Simulation summary

Q: What does GFN1-xTB (tight binding) give for WMo3Se8 (space group Pmm2) (uniaxial strain ∥ [100]: +1.5%) (remark: doubtful: it relaxed to a cell whose proportions differ from the given one's by over 8%)?
A: The strain energy Es is 1.749 meV atom⁻¹ and the uniaxial stress (+ tensile, − compressive) is 1.890 GPa.